r2SCAN+U run on CuCrF4 (Cmmm) finished: calculated smallest direct band-gap energy Eg,dir = 0.17 eV